First-principles data

Task: estimate the r2SCAN meta-GGA result for the CsCl-type RuAl Σ3 (112)[1-10] symmetric tilt boundary with Mg replacing Al (solute coverage of 1.15 nm⁻²) (remark: not checked against measurements).
Answer: segregation energy from the same sort of site in bulk RuAl (negative if bound) (most stable site) -0.34 eV